Calculated properties

Formula, Space group, Functional, Result
TaSc8, I4/mmm, r2SCAN meta-GGA, Sc 3d electron count per atom (filled states) 1.9; centre of gravity of the occupied Sc 3d states with respect to the Fermi energy -0.98 eV; Ta 5d electron count per atom (filled states) 4.2; centre of gravity of the occupied Ta 5d states with respect to the Fermi energy -1.11 eV
BaAs3, P21/c, r2SCAN+rVV10, Ba 5p electron count per atom (filled states) 6.0; centre of gravity of the occupied Ba 5p states with respect to the top of the valence band -13.49 eV; As 4s electron count per atom (filled states) 1.7; centre of gravity of the occupied As 4s states with respect to the top of the valence band -10.49 eV; As 4p electron count per atom (filled states) 3.7; centre of gravity of the occupied As 4p states with respect to the top of the valence band -2.78 eV
NbNaCsOF5, Pbcn, r2SCAN meta-GGA, F 2p electron count per atom (filled states) 5.6; centre of gravity of the occupied F 2p states with respect to the top of the valence band -2.13 eV
Ba2PtAu3Sb4, P-4m2, r2SCAN+rVV10, Ba 5p electron count per atom (filled states) 6.0; centre of gravity of the occupied Ba 5p states with respect to the Fermi energy -13.81 eV; Pt 5d electron count per atom (filled states) 9.2; centre of gravity of the occupied Pt 5d states with respect to the Fermi energy -2.98 eV; Au 5d electron count per atom (filled states) 9.7; centre of gravity of the occupied Au 5d states with respect to the Fermi energy -5.13 eV
Ce2Rh3Bi5, Cmc21, r2SCAN meta-GGA, Bi 6s electron count per atom (filled states) 1.7; centre of gravity of the occupied Bi 6s states with respect to the Fermi energy -11.41 eV; Bi 6p electron count per atom (filled states) 3.1; centre of gravity of the occupied Bi 6p states with respect to the Fermi energy -3.46 eV
Cu4Y2P5, I4/mmm, r2SCAN meta-GGA, Y 4d electron count per atom (filled states) 2.2; Cu 3d electron count per atom (filled states) 9.7; centre of gravity of the occupied Cu 3d states with respect to the Fermi energy -3.51 eV; P 3p electron count per atom (filled states) 3.9; centre of gravity of the occupied P 3p states with respect to the Fermi energy -3.72 eV
GaAu14Cu, Amm2, r2SCAN meta-GGA, Cu 3d electron count per atom (filled states) 9.8; centre of gravity of the occupied Cu 3d states with respect to the Fermi energy -2.50 eV; Au 5d electron count per atom (filled states) 9.7; centre of gravity of the occupied Au 5d states with respect to the Fermi energy -4.43 eV; Ga 4s electron count per atom (filled states) 1.5; centre of gravity of the occupied Ga 4s states with respect to the Fermi energy -6.65 eV
Al2Ru3Ge, Cmmm, r2SCAN meta-GGA, Ge 4p electron count per atom (filled states) 2.6; centre of gravity of the occupied Ge 4p states with respect to the Fermi energy -4.50 eV
YBi2TaO7, Imma, r2SCAN meta-GGA, Y 4d electron count per atom (filled states) 1.1; centre of gravity of the occupied Y 4d states with respect to the top of the valence band -2.94 eV; Bi 6s electron count per atom (filled states) 1.9; centre of gravity of the occupied Bi 6s states with respect to the top of the valence band -8.41 eV; Bi 6p electron count per atom (filled states) 1.2; centre of gravity of the occupied Bi 6p states with respect to the top of the valence band -3.82 eV
C3H18N9O8Ta, Pc, r2SCAN+rVV10, Ta 5d electron count per atom (filled states) 2.2; centre of gravity of the occupied Ta 5d states with respect to the top of the valence band -3.64 eV; C 2p electron count per atom (filled states) 1.8; centre of gravity of the occupied C 2p states with respect to the top of the valence band -6.75 eV; O 2p electron count per atom (filled states) 4.4; centre of gravity of the occupied O 2p states with respect to the top of the valence band -3.27 eV
SnIn3Cu8, R3m, r2SCAN meta-GGA, Sn 5s electron count per atom (filled states) 1.5; centre of gravity of the occupied Sn 5s states with respect to the Fermi energy -7.33 eV; Sn 5p electron count per atom (filled states) 2.9; centre of gravity of the occupied Sn 5p states with respect to the Fermi energy -4.17 eV
Zn2Au2ZrSc, P-3m1, r2SCAN meta-GGA, Zn 3d electron count per atom (filled states) 9.9; centre of gravity of the occupied Zn 3d states with respect to the Fermi energy -7.45 eV
SrGe5, Imma, r2SCAN meta-GGA, Ge 4s electron count per atom (filled states) 1.5; centre of gravity of the occupied Ge 4s states with respect to the Fermi energy -8.32 eV; Ge 4p electron count per atom (filled states) 2.7; centre of gravity of the occupied Ge 4p states with respect to the Fermi energy -3.63 eV
TcK2O2F4, C2/m, r2SCAN meta-GGA, F 2p electron count per atom (filled states) 5.6; centre of gravity of the occupied F 2p states with respect to the top of the valence band -3.61 eV
Sc4AsPS2, P2/m, r2SCAN meta-GGA, Sc 3d electron count per atom (filled states) 1.9; centre of gravity of the occupied Sc 3d states with respect to the Fermi energy -3.48 eV; As 4s electron count per atom (filled states) 1.6; centre of gravity of the occupied As 4s states with respect to the Fermi energy -11.65 eV; As 4p electron count per atom (filled states) 4.1; centre of gravity of the occupied As 4p states with respect to the Fermi energy -3.42 eV
Rh2InBa3O9, P63/mmc, r2SCAN meta-GGA, Ba 5p electron count per atom (filled states) 5.9; centre of gravity of the occupied Ba 5p states with respect to the top of the valence band -11.42 eV; In 5s electron count per atom (filled states) 0.5; centre of gravity of the occupied In 5s states with respect to the top of the valence band -6.63 eV; In 5p electron count per atom (filled states) 0.7; centre of gravity of the occupied In 5p states with respect to the top of the valence band -4.50 eV
HfCs2IBr5, I4mm, r2SCAN+rVV10, Cs 5p electron count per atom (filled states) 6.0; centre of gravity of the occupied Cs 5p states with respect to the top of the valence band -7.03 eV; Hf 5d electron count per atom (filled states) 2.5; I 5p electron count per atom (filled states) 5.4; centre of gravity of the occupied I 5p states with respect to the top of the valence band -1.04 eV; Br 4p electron count per atom (filled states) 5.5
Y2H4Se, R-3m, r2SCAN meta-GGA, Y 4d electron count per atom (filled states) 1.9; centre of gravity of the occupied Y 4d states with respect to the top of the valence band -3.71 eV; H 1s electron count per atom (filled states) 1.2; centre of gravity of the occupied H 1s states with respect to the top of the valence band -4.04 eV; Se 4p electron count per atom (filled states) 4.6; centre of gravity of the occupied Se 4p states with respect to the top of the valence band -3.11 eV
SnTe2, I4/mmm, r2SCAN+rVV10, Sn 5s electron count per atom (filled states) 1.8; centre of gravity of the occupied Sn 5s states with respect to the Fermi energy -5.95 eV; Sn 5p electron count per atom (filled states) 2.0; Te 5s electron count per atom (filled states) 1.9; centre of gravity of the occupied Te 5s states with respect to the Fermi energy -11.03 eV; Te 5p electron count per atom (filled states) 4.2
Ga2V2Ta, P4/mbm, r2SCAN meta-GGA, Ta 5d electron count per atom (filled states) 4.0; centre of gravity of the occupied Ta 5d states with respect to the Fermi energy -1.91 eV; V 3d electron count per atom (filled states) 4.0; centre of gravity of the occupied V 3d states with respect to the Fermi energy -1.52 eV; Ga 4s electron count per atom (filled states) 1.1; centre of gravity of the occupied Ga 4s states with respect to the Fermi energy -7.25 eV
Pd8Mn2Si, Immm, r2SCAN meta-GGA, Mn 3d electron count per atom (filled states) 5.4; centre of gravity of the occupied Mn 3d states with respect to the Fermi energy -2.96 eV; Pd 4d electron count per atom (filled states) 9.4; centre of gravity of the occupied Pd 4d states with respect to the Fermi energy -2.78 eV; Si 3p electron count per atom (filled states) 2.6; centre of gravity of the occupied Si 3p states with respect to the Fermi energy -4.44 eV
Ba3Ge2Te6, I4/mmm, r2SCAN+rVV10, Ba 5p electron count per atom (filled states) 6.0; centre of gravity of the occupied Ba 5p states with respect to the Fermi energy -13.69 eV; Ge 4s electron count per atom (filled states) 1.6; centre of gravity of the occupied Ge 4s states with respect to the Fermi energy -8.51 eV; Ge 4p electron count per atom (filled states) 2.4; Te 5s electron count per atom (filled states) 1.8
CsAsSe2, Pbca, r2SCAN+rVV10, Cs 5p electron count per atom (filled states) 6.0; centre of gravity of the occupied Cs 5p states with respect to the top of the valence band -8.32 eV; As 4s electron count per atom (filled states) 1.8; centre of gravity of the occupied As 4s states with respect to the top of the valence band -10.70 eV; As 4p electron count per atom (filled states) 2.9; Se 4p electron count per atom (filled states) 4.6
HfNiAs, Pnma, r2SCAN meta-GGA, Hf 5d electron count per atom (filled states) 3.3; centre of gravity of the occupied Hf 5d states with respect to the Fermi energy -3.16 eV; Ni 3d electron count per atom (filled states) 8.9; centre of gravity of the occupied Ni 3d states with respect to the Fermi energy -2.45 eV; As 4s electron count per atom (filled states) 1.5; centre of gravity of the occupied As 4s states with respect to the Fermi energy -12.94 eV
La3Pt2Ag2Ge4, Immm, r2SCAN meta-GGA, La 5d electron count per atom (filled states) 2.0; centre of gravity of the occupied La 5d states with respect to the Fermi energy -2.43 eV; La 4f electron count per atom (filled states) 0.2; centre of gravity of the occupied La 4f states with respect to the Fermi energy -1.73 eV; Pt 5d electron count per atom (filled states) 8.9; centre of gravity of the occupied Pt 5d states with respect to the Fermi energy -3.49 eV
Co9Hf2Sc, R-3m, r2SCAN meta-GGA, Sc 3d electron count per atom (filled states) 1.9; centre of gravity of the occupied Sc 3d states with respect to the Fermi energy -2.41 eV; Hf 5d electron count per atom (filled states) 3.2; centre of gravity of the occupied Hf 5d states with respect to the Fermi energy -2.84 eV; Co 3d electron count per atom (filled states) 7.8; centre of gravity of the occupied Co 3d states with respect to the Fermi energy -2.69 eV
Ag5Si2Te7, C2, r2SCAN+rVV10, Ag 4d electron count per atom (filled states) 9.9; centre of gravity of the occupied Ag 4d states with respect to the Fermi energy -4.01 eV; Si 3p electron count per atom (filled states) 2.5; Te 5s electron count per atom (filled states) 1.8; centre of gravity of the occupied Te 5s states with respect to the Fermi energy -11.29 eV; Te 5p electron count per atom (filled states) 4.5
TiBaSe2S, P4/mmm, r2SCAN+rVV10, Ba 5p electron count per atom (filled states) 6.0; centre of gravity of the occupied Ba 5p states with respect to the Fermi energy -13.00 eV; Ti 3d electron count per atom (filled states) 2.7; centre of gravity of the occupied Ti 3d states with respect to the Fermi energy -3.29 eV; Se 4p electron count per atom (filled states) 4.9; centre of gravity of the occupied Se 4p states with respect to the Fermi energy -2.59 eV
CrLiRb2Br6, P-3m1, r2SCAN+U+rVV10, Rb 4p electron count per atom (filled states) 6.0; centre of gravity of the occupied Rb 4p states with respect to the top of the valence band -9.49 eV; Cr 3d electron count per atom (filled states) 4.6; centre of gravity of the occupied Cr 3d states with respect to the top of the valence band -2.16 eV; Br 4p electron count per atom (filled states) 5.6; centre of gravity of the occupied Br 4p states with respect to the top of the valence band -1.60 eV
Zn3AuY2, Fmmm, r2SCAN meta-GGA, Y 4d electron count per atom (filled states) 2.5; centre of gravity of the occupied Y 4d states with respect to the Fermi energy -2.13 eV; Au 5d electron count per atom (filled states) 9.6; centre of gravity of the occupied Au 5d states with respect to the Fermi energy -4.95 eV; Zn 3d electron count per atom (filled states) 9.9; centre of gravity of the occupied Zn 3d states with respect to the Fermi energy -7.29 eV
Sn2Ir2RhMgY3, Amm2, r2SCAN meta-GGA, Sn 5s electron count per atom (filled states) 1.3; centre of gravity of the occupied Sn 5s states with respect to the Fermi energy -8.09 eV; Sn 5p electron count per atom (filled states) 2.8; centre of gravity of the occupied Sn 5p states with respect to the Fermi energy -3.24 eV
RhO, P42/mmc, r2SCAN meta-GGA, Rh 4d electron count per atom (filled states) 7.6; centre of gravity of the occupied Rh 4d states with respect to the Fermi energy -2.43 eV; O 2p electron count per atom (filled states) 4.8; centre of gravity of the occupied O 2p states with respect to the Fermi energy -5.88 eV